Simulation summary

crystal & symmetry & system & functional & remark & result \\
\hline
potassium lanthanum yttrium oxide K$_{2}$LaYO$_{4}$ & P2/m & under +2.25% shear between [010] and [001] & DFT-r2SCAN & - & lowest optical phonon at the zone centre (negative if imaginary) 86.67 cm⁻¹; mean electronic relative permittivity 3.415; long-wavelength refractive index (mean over directions) 1.848 \\
Ba$_{4}$Te$_{3}$O & Pm$\bar{3}$m & - & DFT-r2SCAN & - & electron effective mass 0.39 m_e \\
molybdenum tungsten selenide Mo$_{2}$WSe$_{6}$ & Cm & external pressure of 1.5 GPa & PET-OMat-S+D3(BJ) (machine-learned potential) & - & lowest optical phonon at the zone centre (negative if imaginary) 120.3 cm⁻¹ \\
In$_{4}$P$_{2}$AsSb & P$\bar{4}$m2 & - & DFT (LDA) & - & formation energy -0.15 eV/atom \\
barium palladium gold phosphide Ba$_{2}$PdAuP$_{2}$ & P$\bar{6}$m2 & external pressure of 4 GPa & MACE-MPA-0 (machine-learned potential) & without LO-TO splitting & highest zone-center phonon 253 cm-1 \\
Fe2Co3Ge & P-3m1 & -1% uniaxial strain along [0001] & DFT (LDA) & - & magnetic moment 1.70 μB/atom \\
SrMgAsH & P3m1 & - & DFT-PBEsol & doubtful: it relaxed to a cell whose proportions differ from the given one's by over 8% & electron effective mass 0.33 m_e \\
Cd2Hg2ZnSe5 & R3m & - & PET-MAD-S 1.6 (machine-learned potential) & - & lowest optical phonon at the zone centre (negative if imaginary) 20.29 cm⁻¹ \\